1. Ni5Al3 (Cmmm): DFT (LDA) DOS near E_F (about ±0.2 eV) 0.466 states/eV per atom
2. CaO (P6₃/mmc), -0.75% equibiaxial strain in (0001): DFT-PBEsol total (electronic + ionic) dielectric constant 13.5 [observed: unstrained CaO (NaCl type, Fm-3m): static permittivity 11.8]
3. AgInGeS₄ (I4̄): DFT-r2SCAN single-crystal elastic constant C44 20.91 GPa, Hill-averaged Poisson ratio 0.321, polycrystalline P-wave velocity 3.617 km/s, aggregate shear-wave velocity V_S 1.858 km/s, Debye temperature derived from elastic moduli 212.4 K
4. Al₂BP₃ (I4̄m2), sheared by +2.25% between the [001] and [110] axes: DFT-PBEsol total energy per atom referenced to zero strain 1.868 meV per atom, shearing stress (τ) 1.544 GPa